Simulation summary

With PET-OMat-S+D3(BJ) (machine-learned potential), we obtain for cubic BAs (space group F-43m) (under biaxial strain of +3% in the (001) plane, other dimensions fixed) an E_strained − E_unstrained of 23.66 meV per atom and a mean biaxial stress (tension positive) of 8.757 GPa.
Calculations on In2GaN3 (space group P-3m1) (+3% biaxial strain in the (0001) plane, other dimensions held) with GFN1-xTB (tight binding) yield an E_strained − E_unstrained of 19.23 meV per atom and a mean biaxial stress (tension positive) of 7.290 GPa.
With DFT-PBEsol, we obtain for rhombohedral MgZnSe2 (space group R-3m) (+2.25% [11-20]/[0001] shear strain) an E_strained − E_unstrained of 1.002 meV per atom and a stress in shear of 0.741 GPa.
Calculations on zinc-blende AlAs (space group F-43m) (+2% biaxial strain in the (111) plane) with PET-MAD-S 1.6+D3(BJ) (machine-learned potential) yield an E_strained − E_unstrained of 8.841 meV per atom and a mean biaxial stress (tension positive) of 3.023 GPa.
Calculations on BN (space group F-43m) (+3% biaxial strain in the (110) plane, other dimensions held) with PET-OMat-S (machine-learned potential) yield an E_strained − E_unstrained of 31.05 meV per atom and a mean biaxial stress (tension positive) of 26.26 GPa.
With PET-OMAD-S (machine-learned potential), we obtain for zinc-blende AlP (space group F-43m) (-1% [001] uniaxial strain) an E_strained − E_unstrained of 0.460 meV per atom and a stress along the uniaxial loading direction (positive for tension) of -0.733 GPa.
With DFT-r2SCAN, we obtain for lonsdaleite Si ((10-10)-plane biaxial strain: +1.5%) an E_strained − E_unstrained of 6.322 meV per atom and a mean biaxial stress (tension positive) of 3.286 GPa.
Calculations on fluorite CeO2 ((001)-plane biaxial strain: -0.75%) with DFT-r2SCAN yield an E_strained − E_unstrained of 2.301 meV per atom and a mean biaxial stress (tension positive) of -3.122 GPa.
Calculations on B2 ScRu (under biaxial strain of +1% in the (001) plane, other dimensions fixed) with PET-MAD-S 1.6 (machine-learned potential) yield an E_strained − E_unstrained of 3.191 meV per atom and a mean biaxial stress (tension positive) of 3.009 GPa.
With PET-OMat-S (machine-learned potential), we obtain for B2 IrAl ((001)-plane biaxial strain: -1.5%) an E_strained − E_unstrained of 5.095 meV per atom and a mean biaxial stress (tension positive) of -3.787 GPa.
Calculations on ZnO (space group F-43m) (-1.5% uniaxial strain along [111]) with PBEsol+D3(BJ) yield an E_strained − E_unstrained of 0.945 meV per atom and a stress along the uniaxial loading direction (positive for tension) of -2.093 GPa.
With rev-vdW-DF2, we obtain for C (space group R-3m) (-1.5% biaxial strain in the (0001) plane) an E_strained − E_unstrained of 16.82 meV per atom and a mean biaxial stress (tension positive) of -19.81 GPa.